Simulation summary

chalcopyrite As$_2$CdSi by Boltzmann equation in r2SCAN+rVV10 => r2SCAN BTE coherent share of κ$_{lat}$ at 300 K 1.54 %, r2SCAN Boltzmann-transport lattice thermal conductivity anisotropy (highest/lowest direction) at 300 K 1.13, 300 K lattice thermal conductivity (LTC) in the lowest-κ direction from r2SCAN Boltzmann transport calculations 6.83 W/(m·K), average relative linewidth ⟨Γ/ω⟩ at 300 K from the r2SCAN phonon Boltzmann equation 1.01 %, average κ$_{lat}$ (r2SCAN+vdW, 300 K) 7.41 W/(m·K)
CaLa$_2$O$_{12}$Sr$_2$Zr$_3$ (space group P1) by r²SCAN => net magnetization 0.00 μB per atom
stannite-type CuInSe$_4$Zn$_2$ by r2SCAN+rVV10 => E$_f$ -0.68 eV per atom
rock-salt LaP (space group Fm-3m) by r2SCAN, Reuss's bound at 300 K => bulk modulus in the Reuss approximation at T = 300 K from the r2SCAN meta-GGA 73.7 GPa [experiment: bulk modulus 67 GPa]
Ca$_2$MnO$_5$Ti (space group Ima2) by r2SCAN+U => atomic volume 12.7 A^3/atom
C-type O$_3$Sc$_2$(111) surface by r2SCAN+rVV10 => ionization energy 6.40 eV
In$_5$Lu$_3$O$_{12}$(110) surface (space group Ia$\bar{3}$d) by r²SCAN => surface energy per unit area 1.46 J m-2
B$_2$NiO$_6$Pb (space group R$\bar{3}$) by r2SCAN+U => atomic volume 10.0 A^3/atom